SrMnSb$_2$ (P4/nmm, tetragonal), (001)-oriented surface / r²SCAN / surface energy per unit area: 1.02 J/m2
HfZrN$_2$ (R-3m, rhombohedral) / r2SCAN, from the Fermi surface / average unscreened plasma frequency: 7.85 eV